compound & symmetry & case & functional & shortest distance from Ge to the nearest Ge [Å] & shortest distance from Ge to the nearest Cu [Å] & shortest distance from Cu to the nearest Cu [Å] \\
\hline
Cu & Fm-3m & randomly placed Ge atoms on Cu sites, 12.0 per 100 lattice sites & PBEsol & 2.65 & 2.42 & 2.46 \\